First-principles data

Q: What does r2SCAN give for BaMgSn2Te4 (P2/m)?
A: The ΔE_f is -0.80 eV/atom.

Q: What does MS2 give for tetragonal ZrTiPt (P4/nmm, no. 129) (remark: doubtful: it includes the strain energy of another functional's geometry)?
A: The ΔE_f is -0.71 eV/atom.

Q: What does r2SCAN give for trigonal In3Ga3S3Te2Se (P31m, no. 157) (remark: doubtful: it includes the strain energy of another functional's geometry)?
A: The ΔE_f is -0.52 eV/atom.

Q: What does SevenNet-l3i5 (machine-learned potential) give for tetragonal ZrCdGa2 (P4/mmm, no. 123)?
A: The ΔE_f is -0.42 eV/atom.

Task: estimate the r2SCAN result for PtNO2F6 (Cmmm) (remark: doubtful: it includes the strain energy of another functional's geometry).
Answer: ΔE_f -1.07 eV/atom

Q: What does SevenNet-l3i5 (machine-learned potential) give for tetragonal Sc3CoRuNi (I4/mmm, no. 139)?
A: The ΔE_f is -0.54 eV/atom.

Q: What does PBEsol give for orthorhombic Cs2Ag2ZnHgSe4 (C222, no. 21) (remark: doubtful: it relaxed to a cell whose proportions differ from the given one's by over 8%)?
A: The ΔE_f is -0.61 eV/atom.

Q: What does HSE06 give for triclinic Cd2SnPbPAs3 (P1, no. 1)?
A: The ΔE_f is -0.11 eV/atom.

Q: What does LDA give for tetragonal MgIn2GeN4 (I-4, no. 82) (remark: doubtful: it includes the strain energy of another functional's geometry)?
A: The ΔE_f is -0.49 eV/atom.

Task: estimate the HSE06 result for rhombohedral ordered VSi0.75Ge0.25 (R3, no. 146).
Answer: ΔE_f -0.46 eV/atom

Q: What does r2SCAN give for trigonal GeSiCSn (P3m1, no. 156)?
A: The ΔE_f is 0.36 eV/atom.

Task: estimate the SOGGA result for trigonal AuGeBi (P3m1, no. 156).
Answer: ΔE_f 0.03 eV/atom

Q: What does PBEsol give for monoclinic Mg2HfO4 (C2/m, no. 12)?
A: The ΔE_f is -3.10 eV/atom.

Q: What does MACE-MPA-0 (machine-learned potential) give for HfZrSiGeO8 (I-4m2)?
A: The ΔE_f is -3.01 eV/atom.

Task: estimate the LDA result for monoclinic YBi3O2S4 (Cm, no. 8) (remark: doubtful: it includes the strain energy of another functional's geometry).
Answer: ΔE_f -1.30 eV/atom

Q: What does HSE06 give for hexagonal Ta3Ru2In3 (P-62m, no. 189)?
A: The ΔE_f is -0.19 eV/atom.